Simulation summary

- amorphous In-Zn-O with In:Zn = 1:1, O atom (neighbours Zn at 1.97 Å (which has 3 O), In at 2.12 Å (5 O), In at 2.23 Å (5 O), In at 2.27 Å (6 O); 2.7 Å from the defect) at an O vacancy (charge +2; the missing O was bonded to 2 In and 2 Zn; nearest metals Zn at 2.3 Å, In at 2.5 Å, In at 2.7 Å, Zn at 3.1 Å and Zn at 3.2 Å), broadened by 1 eV, energy scale aligned to the experimental peak of ZnO: r2SCAN with a full core hole (remark: not checked against measurements; a learned potential made the glass) peak cross-section of the O K-edge absorption (1st of 2 peaks) 1.09 Mb, peak cross-section of the O K-edge absorption (2nd of 2 peaks) 0.71 Mb
- NiSi in Pnma, free-standing (100) nanofilm (thickness 0.77 nm), 12 atomic layers, Si termination top and bottom, bulk-truncated d_12(Si–Ni) = 0.87 Å, ordered O adatoms (5.4 nm⁻²) on the top face only, 300 K, I ∥ [010]: PBEsol on rescaled r2SCAN geometries (remark: not checked against measurements) ballistic conductance per width (Fermi level shifted by -0.2 eV) 6.88 G₀/nm, ballistic conductance per width (Fermi level shifted by -0.1 eV) 7.31 G₀/nm, ballistic conductance per width (Fermi level shifted by +0.1 eV) 5.94 G₀/nm, ballistic conductance per width (Fermi level shifted by +0.2 eV) 5.86 G₀/nm
- the reaction Al(N(CH3)2)3* + ScI3* → Al(N(CH3)2)3I* + ScI2* on Al/Sc-terminated Al3Sc(111): r2SCAN+rVV10//rev-vdW-DF2 (remark: the same calculation in rev-vdW-DF2 missed its lab check) activation barrier from the separately adsorbed reactants 1.25 eV
- Si₀.₅Ge₀.₅(100)-(2×1) slab with one H adsorbed on each atom of the surface dimers, BCl3 adsorbed, 1.22 nm² of surface per supercell: transition-state theory on optB88-vdW//r2SCAN+rVV10 (remark: not checked against measurements; one random arrangement of the alloy) log10 of the rate constant of molecular desorption in s⁻¹ (150 °C) 12.1, log10 of the rate constant of molecular desorption in s⁻¹ (250 °C) 12.7
- monoclinic HfO₂, Ta in an interstitial position, μ_tot(q = +4) = 1 μB, μ_tot(q = +3) = 0 μB: HSE06 (remark: the spin is unsure; an unsure charge correction; such values missed their lab check) emission width at 0 K (electron capture at charge +4) 0.47 eV
- gas-phase reaction Zr(NMe2)3(O2CH) → ZrH(NMe2)3 + CO2: transition-state theory on PBE0-D3(BJ) (remark: not checked against measurements; the saddle lies below the separated products) log10 of the high-pressure rate constant in s⁻¹ (200 °C) -6.5, log10 of the high-pressure rate constant in s⁻¹ (300 °C) -3.0, log10 of the high-pressure rate constant in s⁻¹ (400 °C) -0.5
- N on Se's site beside N on Se's site across the layer in free-standing monolayer 2H-WSe2: rev-vdW-DF2 (remark: such values missed their lab check) transition level above valence band (0/-1) 0.95 eV, transition level below conduction band (0/-1) 0.65 eV, transition level relative to the vacuum level (0/-1) -4.36 eV, transition level above valence band (-1/-2) 1.38 eV, transition level below conduction band (-1/-2) 0.22 eV, transition level relative to the vacuum level (-1/-2) -3.94 eV
- amorphous indium gallium zinc oxide with an atomic ratio of In:Ga:Zn = 2:1:1, O atom (bonded to 4 In at 2.07 to 2.33 Å), pristine structure from quench run 6: r2SCAN (remark: such values missed their lab check; a learned potential made the glass; the sign means little, as η is near 1) quadrupole coupling C_Q of ¹⁷O -2.55 MHz, field-gradient asymmetry η 0.97
- polar orthorhombic (Pca21) Hf0.5Zr0.5O2 with Mg on 3.12% of the cation sites and compensating vacancies on 1.56% of the O sites, clamped to the polar phase's (111) plane at +3% biaxial strain, in its own lowest orientation, one quasi-random Zr16Hf15MgO63 cell: r2SCAN+rVV10 (remark: not checked against measurements) shortest edge of the pseudocubic cell 5.106 Å, middle edge of the pseudocubic cell 5.116 Å, longest edge of the pseudocubic cell 5.313 Å
- amorphous MoO3 with 4.1 OH per nm² (a model of molybdenum's native oxide), carrying the product of O-H* + MoO2Cl2 → O-MoO2Cl* + HCl, reaction MoO2Cl* + H2 → MoHO2* + HCl, 1.46 nm² of surface per supercell: ωB97M-V//r2SCAN+rVV10 (remark: not checked against measurements; one patch of a glass that a learned potential made; the precursor's own reaction is doubtful) reaction energy (from the separated reactants to the adsorbed products) 0.75 eV, reaction energy (from the separated reactants to the separated products) 1.06 eV, reaction energy (from the separated reactants to the separated products, with the surface annealed) 0.89 eV, desorption energy of the gaseous product 0.31 eV
- amorphous indium gallium zinc oxide with an atomic ratio of In:Ga:Zn = 4:1:1, Zn atom (bonded to 4 O; to 5 O without the defect; 3.42 Å from the defect) at interstitial H (charge -1; as a hydroxyl; nearest metals Zn at 2.5 Å, In at 2.8 Å, In at 2.8 Å, Ga at 3.0 Å and Ga at 3.1 Å): r2SCAN (remark: not checked against measurements; a learned potential made the glass; it may ionize in a larger cell; metals trap two of the electrons, and in HSE06 such forms are almost never as stable as charge +1; without the cell's charged background, about 0.2 eV higher per unit of positive charge; with the core hole its sign may differ) initial-state Zn 1s binding-energy shift (relative to its element's mean in the defect-free film) 0.06 eV, initial-state Zn 1s binding-energy shift (relative to the same atom without the defect) 0.13 eV
- adsorbate-free β-Ga₂O₃(010), reaction Ga(HCOO)3* + 3 H* (on O) → Ga vacancy holding 3 H + Ga(HCOO)3(g) at a top Ga atom (originally bonded to 3 O), periodic surface cell, 1.37 nm² in area: r2SCAN+rVV10 (remark: not checked against measurements; a state may be metastable; the surface is metastable, as it has a lower form) desorption energy of the etch product 5.01 eV